Relaxed structures from a DFT study of an O vacancy near the interface of monoclinic ZrO2(001) on amorphous SiO2

They can include metastable forms and reference structures, such as a clean host or a free molecule. Learned potentials proposed many of the starting structures, and made any amorphous part.

A periodic cell (O355Si78Zr100, charge +1, net moment 1 μB), relaxed in HSE06:
533
Lattice="11.6852 11.6515 0 -11.4247 11.6515 0 0 0 26.6745" pbc="T T T"
O -0.944 1.852 0.145
O 0.55 4.126 0.088
O 2.902 8.719 0.132
O -3.526 8.908 0.132
O 8.019 8.917 0.132
O -8.06 11.429 0.108
O 3.487 11.425 0.12
O 0.677 15.776 0.098
O 3.03 20.367 0.129
O 1.195 6.814 0.245
O -0.818 13.505 0.153
O 1.317 18.467 0.235
O -5.192 15.844 0.358
O 6.362 15.839 0.356
O -8.612 13.959 0.545
O 0.733 21.041 0.529
O -1.814 5.362 0.572
O 0.61 9.384 0.563
O 7.654 11.94 0.649
O 2.937 13.951 0.559
O -1.695 17.012 0.569
Zr -5.791 11.494 0.677
Zr 5.772 11.506 0.664
O -3.902 11.931 0.662
O -6.078 7.082 0.839
O 5.497 7.099 0.799
Zr 3.58 6.835 0.99
Zr -1.464 9.089 1.013
Zr 3.681 18.485 1.018
Zr -1.331 20.737 0.999
Zr 0.812 2.256 1.268
Zr -3.723 4.527 1.282
Zr 0.937 13.909 1.278
Zr -3.594 16.184 1.288
Zr -2.223 12.458 1.442
Zr 9.337 12.455 1.435
Zr -6.642 14.874 1.421
Zr 4.911 14.877 1.428
Zr 0.139 5.639 1.609
Zr -9.113 10.192 1.581
Zr 2.441 10.198 1.591
Zr 0.273 17.299 1.617
Zr -4.68 8.06 1.701
Zr 6.872 8.075 1.705
O 3.681 4.943 1.804
O -10.205 11.981 1.818
O 1.334 11.965 1.827
O 8.526 14.374 1.849
O 3.8 16.584 1.805
O -5.632 9.821 1.915
O 5.905 9.833 1.92
O -3.04 14.373 1.856
O -0.791 7.436 2.079
O -0.685 19.079 2.053
O -1.348 10.799 2.447
O 10.204 10.798 2.435
O -5.914 13.136 2.398
O 5.638 13.133 2.398
O -3.735 6.23 2.503
O -3.637 17.889 2.505
O 0.914 3.827 2.579
O 3.323 8.446 2.605
O -8.238 8.458 2.612
O 1.046 15.479 2.587
O 8.702 8.741 2.749
O -0.626 1.766 2.784
O 1.735 6.317 2.838
O -2.845 8.739 2.757
O -7.651 11.058 2.821
O 3.888 11.061 2.837
O -0.5 13.42 2.787
O 1.871 17.986 2.834
O -5.062 15.71 2.878
O 6.502 15.706 2.872
O -1.115 5.196 3.288
O -3.221 12.23 3.324
O 8.332 12.227 3.312
O -7.863 14.532 3.263
O 3.704 14.543 3.279
O -1.011 16.827 3.266
O 1.393 21.482 3.298
O 1.298 9.836 3.382
O -5.606 7.66 3.538
O 5.902 7.666 3.528
Zr 2.662 4.649 3.739
Zr -11.192 11.667 3.699
Zr 0.356 11.669 3.712
Zr -4.217 13.982 3.737
Zr 7.348 13.978 3.734
Zr 2.786 16.318 3.743
Zr -1.967 7.046 3.757
Zr -6.666 9.438 3.786
Zr 4.878 9.458 3.779
Zr -1.841 18.695 3.752
Zr 1.779 7.968 4.103
Zr -2.812 10.412 4.122
Zr 8.758 10.405 4.114
Zr -7.412 12.722 4.055
Zr 4.143 12.738 4.058
Zr -0.6 3.396 4.196
Zr -5.179 5.751 4.206
Zr -0.478 15.053 4.192
Zr -5.056 17.413 4.207
Zr 1.924 19.671 4.161
O 2.089 12.48 4.438
O 4.358 5.452 4.528
O -4.826 10.12 4.5
O 6.733 10.114 4.491
O -9.46 12.449 4.453
O 4.501 17.089 4.518
O -2.611 3.071 4.551
O -0.203 7.712 4.649
O -2.489 14.72 4.555
O -0.093 19.269 4.611
O 1.313 3.686 5.144
O -0.92 10.637 5.093
O 10.631 10.664 5.077
O -5.522 12.997 5.07
O 6.039 13.006 5.07
O 1.437 15.321 5.148
O -3.279 5.994 5.159
O -7.889 8.332 5.197
O 3.503 8.431 5.241
O -3.162 17.652 5.158
O -0.289 1.49 5.386
O 2.091 6.143 5.45
O -2.523 8.44 5.426
O -7.113 10.81 5.391
O 4.472 10.827 5.391
O -0.172 13.129 5.383
O -4.753 15.471 5.437
O 6.811 15.465 5.437
O 2.228 17.772 5.449
O -2.372 20.107 5.416
O 8.364 11.424 5.944
O -7.8 13.735 5.936
O -0.973 4.44 5.998
O -3.199 11.406 5.96
O 3.754 13.705 5.957
O -0.848 16.089 5.995
O 1.507 20.711 5.951
O -5.559 6.65 6.093
O 5.987 6.695 6.084
Zr 1.618 1.75 6.336
Zr -5.21 11.046 6.343
Zr 6.382 11.059 6.327
Zr 1.739 13.407 6.325
Zr -3.001 4.089 6.399
Zr 3.957 6.399 6.435
Zr -0.703 8.684 6.425
Zr -2.873 15.743 6.398
Zr 4.086 18.057 6.424
Zr -0.472 20.337 6.394
Zr -1.447 12.082 6.745
Zr 10.125 12.08 6.746
Zr -6.063 14.423 6.75
Zr 0.778 5.108 6.824
Zr -3.821 7.393 6.838
Zr -8.419 9.737 6.783
Zr 3.241 9.786 6.836
Zr 5.494 14.429 6.754
Zr 0.907 16.757 6.828
Zr -3.657 19.065 6.825
O 2.118 11.48 7.014
O -9.381 11.544 7.084
O 4.417 4.584 7.187
O -4.771 9.198 7.151
O 6.792 9.211 7.154
O -2.361 13.916 7.189
O 9.192 13.915 7.185
O 4.537 16.222 7.184
O -0.125 6.938 7.275
O -0.004 18.565 7.285
O -0.604 10.366 7.667
O -5.179 12.718 7.693
O 6.372 12.711 7.697
O -0.465 22.026 7.677
O 1.654 3.397 7.753
O -2.927 5.71 7.818
O -7.531 8.031 7.806
O 4.05 8.034 7.817
O 1.779 15.039 7.753
O -2.797 17.366 7.807
O 0.121 1.294 8.001
O -6.714 10.599 7.979
O 4.826 10.592 7.972
O 0.263 12.924 7.997
O -4.33 15.299 8.041
O 7.222 15.296 8.043
O 2.484 5.958 8.072
O -2.125 8.253 8.085
O 2.61 17.608 8.081
O -1.979 19.906 8.084
O 1.928 9.306 8.395
O 9.011 11.736 8.549
O 2.149 21.032 8.543
O -2.538 11.737 8.556
O -7.118 14.108 8.574
O 4.44 14.109 8.582
O -0.319 4.753 8.66
O -4.85 7.089 8.731
O 6.723 7.091 8.73
O -0.192 16.394 8.664
Zr -10.446 11.21 8.932
Zr 1.09 11.182 8.91
Zr 3.352 4.242 9.025
Zr -5.844 8.882 8.997
Zr 5.745 8.866 9.007
Zr -3.444 13.544 8.957
Zr 8.118 13.546 8.956
Zr 3.479 15.898 9.024
Zr -1.24 6.566 9.132
Zr -1.107 18.221 9.129
Zr -6.689 12.261 9.324
Zr 4.872 12.273 9.329
Zr 0.159 2.927 9.421
Zr -2.12 9.926 9.403
Zr 9.461 9.928 9.391
Zr 0.287 14.572 9.418
Zr -4.399 5.251 9.487
Zr 2.507 7.615 9.479
Zr -4.261 16.9 9.479
Zr 2.638 19.275 9.492
O -8.694 11.908 9.71
O 2.857 11.874 9.668
O -4.103 9.602 9.784
O 7.471 9.601 9.786
O -1.835 2.448 9.933
O -1.706 14.086 9.936
O -6.278 16.581 9.914
O 5.274 16.579 9.914
O 0.537 7.152 9.964
O 0.667 18.812 9.968
O -0.23 10.222 10.223
O -0.091 21.883 10.235
O 2.026 3.214 10.348
O -4.797 12.509 10.294
O 6.761 12.514 10.296
O 2.154 14.852 10.345
O -2.536 5.423 10.45
O -7.117 7.807 10.431
O 4.446 7.806 10.427
O -2.406 17.064 10.44
O 0.479 0.998 10.61
O -6.364 10.305 10.568
O 5.206 10.304 10.555
O 0.609 12.633 10.596
O -4.019 14.965 10.579
O 7.539 14.968 10.584
O 2.864 5.645 10.665
O 2.995 17.282 10.677
O -1.772 7.967 10.783
O -1.639 19.611 10.793
O 2.128 8.944 11.072
O -7.075 13.289 11.106
O 4.474 13.276 11.099
O 2.25 20.566 11.147
O -2.522 11.04 11.185
O 9.04 11.051 11.18
O -0.218 3.911 11.299
O -0.09 15.549 11.297
O -4.806 6.181 11.584
Zr -9.087 12.866 11.587
Zr 2.461 12.861 11.57
Zr -2.139 15.305 11.647
O -4.672 17.839 11.583
Zr -2.266 3.656 11.651
Zr 4.752 5.97 11.676
Zr 0.109 8.325 11.749
Zr -4.44 10.541 11.67
Zr 7.13 10.544 11.666
Zr 4.875 17.616 11.681
Zr -5.253 13.873 11.834
Zr 6.305 13.874 11.837
Zr 0.242 19.963 11.768
Zr -7.687 9.539 11.94
Zr 3.877 9.544 11.919
Zr -0.725 11.638 11.884
Zr 10.835 11.63 11.89
Zr 1.571 4.636 12.07
Zr 1.695 16.276 12.078
O -3.96 8.835 12.432
O 7.599 8.84 12.437
O -8.511 11.229 12.372
O 3.035 11.223 12.351
Zr -3.084 7.097 12.47
O -6.391 15.527 12.544
O 5.159 15.521 12.54
Zr -2.95 18.752 12.472
O 1.481 6.968 12.595
O 1.602 18.576 12.608
O -0.469 9.919 12.724
O -0.347 21.563 12.733
O 2.568 2.92 12.901
O -4.181 12.341 12.929
O 7.379 12.343 12.93
O -1.737 13.298 12.882
O 9.821 13.306 12.882
O 2.695 14.555 12.897
O -7.544 7.773 13.043
O 4.013 7.796 13.036
O -6.063 10.61 13.137
O 5.49 10.617 13.122
O -3.753 14.741 13.088
O 7.8 14.743 13.091
O -1.995 16.627 13.146
O -2.118 4.975 13.152
O -0.99 7.12 13.235
O -10.74 12.269 13.223
O 0.814 12.272 13.213
O 3.303 5.467 13.3
O 3.433 17.096 13.315
O -0.858 18.763 13.25
Si 2.729 6.957 13.618
O -6.634 13.256 13.647
O 4.925 13.255 13.64
Si -7.396 14.766 13.592
Si 4.153 14.762 13.591
Si 2.856 18.587 13.626
O 0.484 4.854 13.673
Si -3.139 13.368 13.704
Si 8.419 13.372 13.706
O 0.599 16.474 13.68
Si -0.879 5.632 13.988
Si -0.755 17.27 13.992
O 1.588 9.881 14.303
Si -6.379 11.71 14.282
Si 5.179 11.711 14.275
O 1.718 21.527 14.309
O -3.394 7.007 14.448
O -3.268 18.657 14.449
Si -10.736 11.337 14.534
Si 0.818 11.342 14.526
O 2.304 7.466 15.095
O -0.686 11.066 15.113
O 10.868 11.064 15.117
O -7.633 11.163 15.096
O 3.922 11.167 15.085
O -7.478 15.224 15.092
O 4.068 15.206 15.095
O 2.429 19.109 15.1
O -3.227 13.344 15.326
O 8.328 13.345 15.328
O -5.287 11.906 15.439
O 6.269 11.904 15.435
O -1.035 5.414 15.586
Si 1.634 8.863 15.58
O -0.918 17.05 15.589
Si 1.763 20.507 15.585
O 9.077 9.149 15.67
O -2.477 9.152 15.67
O -9.928 11.999 15.79
O 1.627 12.007 15.78
Si -3.221 7.711 15.879
Si -3.093 19.36 15.879
O 0.102 8.727 16.055
Si -1.093 9.839 16.104
O 0.231 20.376 16.061
Si -0.965 21.487 16.106
Si -8.634 11.187 16.345
Si 2.921 11.194 16.336
Si -4.532 13.04 16.293
Si 7.021 13.038 16.292
O -4.671 7.908 16.538
O 6.881 7.909 16.538
O -5.429 14.387 16.514
O 6.123 14.385 16.513
Si -6.821 15.24 16.556
Si 4.731 15.237 16.556
O -9.037 9.645 16.699
O 2.517 9.653 16.694
O 4.756 5.154 16.902
O 4.885 16.804 16.895
Si -1.178 5.865 17.132
O -2.406 6.907 17.051
Si -1.053 17.51 17.133
O -2.279 18.556 17.052
O -7.927 14.585 17.522
O 3.628 14.591 17.531
O 0.193 6.574 17.615
O -1.207 10.416 17.591
O 10.341 10.416 17.591
O -8.005 11.938 17.612
O 3.552 11.946 17.602
O 0.321 18.216 17.609
O -6.903 7.73 17.717
O 4.65 7.731 17.721
O -4.206 12.405 17.741
O 7.345 12.404 17.741
Si -5.405 8.36 17.887
Si 6.148 8.361 17.886
Si 4.23 6.189 18.037
O -5.188 9.951 17.984
O 6.365 9.952 17.985
Si 4.361 17.84 18.032
O -1.419 4.699 18.272
O 2.651 6.083 18.272
O -1.293 16.347 18.277
O 2.781 17.736 18.266
Si -8.347 13.313 18.406
Si 3.207 13.313 18.407
O 1.509 1.665 18.751
Si -4.474 11.167 18.781
Si 7.078 11.168 18.783
O 1.638 13.312 18.751
Si 1.199 6.434 18.865
Si 1.328 18.083 18.859
Si -1.415 10.707 19.152
Si 10.136 10.709 19.152
O -4.858 7.742 19.295
O 6.701 7.742 19.292
O 5.014 5.716 19.364
O -3.019 10.803 19.419
O 8.533 10.806 19.421
O 5.143 17.365 19.36
O -0.631 12.066 19.52
O 10.923 12.067 19.516
O 1.264 7.805 19.697
O -7.422 13.374 19.711
O 4.129 13.368 19.713
O 1.389 19.457 19.686
Si -0.749 4.408 19.754
O 0.627 5.262 19.822
Si -0.617 16.058 19.756
O 0.76 16.912 19.819
Si 0.389 1.473 19.909
O -5.542 11.507 19.944
O 6.011 11.506 19.947
Si 0.52 13.123 19.911
O -0.386 2.872 20.05
O -0.733 9.523 20.03
O -0.606 21.176 20.027
O -0.254 14.523 20.053
Si -5.372 6.477 20.157
Si 6.188 6.478 20.155
O -4.136 5.488 20.406
O -4 17.139 20.401
O -9.73 10.202 20.516
O 1.826 10.202 20.524
Si 0.709 9.017 20.579
Si 0.837 20.669 20.571
Si -6.585 12.452 20.729
Si 4.968 12.45 20.732
O -1.723 4.84 20.977
O -1.587 16.494 20.98
O -10.24 12.637 21.257
O 1.315 12.637 21.261
Si -3.182 5.015 21.617
O -6.038 6.871 21.591
O 5.524 6.873 21.589
Si -9.338 11.323 21.633
Si 2.217 11.324 21.64
O -7.735 11.645 21.582
O 3.82 11.646 21.589
O -5.612 13.413 21.574
O 5.941 13.416 21.574
Si -3.049 16.667 21.615
O 0.553 8.58 22.138
O -6.153 15.907 22.094
O 5.395 15.908 22.102
O 0.682 20.231 22.13
O -3.647 15.251 22.201
O 7.903 15.253 22.207
Si -5.156 14.68 22.439
Si 6.393 14.681 22.442
Si 5.094 5.758 22.678
Si 5.223 17.41 22.687
O -3.19 6.187 22.765
O -3.064 17.84 22.761
O -9.799 10.693 23.079
O 1.755 10.695 23.086
O 3.6 5.874 23.222
O 3.733 17.532 23.24
Si 0.779 9.431 23.493
Si 0.912 21.08 23.485
O -5.48 5.91 23.964
O -5.344 14.149 23.968
O 6.201 14.145 23.97
O -5.356 17.563 23.96
Si -4.065 6.649 24.064
O -0.645 9.927 24.054
Si -3.94 18.3 24.062
O -0.509 21.576 24.054
O -4.306 8.224 24.324
O 7.244 8.223 24.321
O -1.193 12.364 24.449
O 10.366 12.363 24.439
O -0.206 3.008 24.515
O 1.736 4.709 24.455
O -0.07 14.657 24.522
O 1.866 16.366 24.466
O -3.153 10.483 24.579
O 8.404 10.48 24.57
Si 3.249 5.198 24.657
O 1.357 8.505 24.689
O -7.865 13.11 24.678
O 3.681 13.107 24.687
Si 3.379 16.855 24.673
O 1.498 20.148 24.673
O -0.734 5.536 24.858
Si -1.632 10.864 24.897
Si 9.924 10.864 24.89
O -0.607 17.182 24.86
Si -6.586 14.105 24.979
Si 4.961 14.104 24.982
O -7.246 15.57 25.035
O 4.304 15.569 25.044
Si 0.353 4.388 25.153
Si 0.483 16.04 25.162
Si -0.347 1.629 25.299
Si -0.22 13.281 25.308
O -3.303 6.077 25.383
Si -4.161 9.475 25.36
Si 7.392 9.477 25.354
O -3.18 17.722 25.377
O 3.471 6.236 25.823
O -5.492 10.271 25.785
O 6.061 10.278 25.775
O -10.27 12.741 25.757
O 1.279 12.735 25.769
O 3.603 17.886 25.843
Si -1.766 6.257 25.865
Si -1.644 17.905 25.862
O -1.315 7.765 26.12
Si -8.634 12.76 26.064
Si 2.914 12.757 26.075
O -1.202 19.418 26.102
Si 1.402 8.299 26.287
Si 1.534 19.949 26.272
O -6.155 13.508 26.443
O 5.393 13.506 26.446
O -1.489 10.846 26.518
O 10.059 10.852 26.511
